Calculated properties

adsorbate-free Cu (111) facet, surface Cu atom (bonded to 9 Cu, and to Ge of the adsorbate; level with the adsorbate-free surface's top heavy atom; one of 2 alike) beside reacted GeH4 (split into GeH3 (on Cu) and H (on Cu)), adsorbed at an areal density of 1.14/nm²
functional: r2SCAN on r2SCAN+rVV10 geometries
remark: other products may be lower
ground-state Bader charge of Cu: 0.01 e
Bader charge on core-ionised Cu, counting the hole's positive charge: 0.51 e
range of initial-state Cu 2p3/2 core-level shifts among like atoms (max − min): 0.21 eV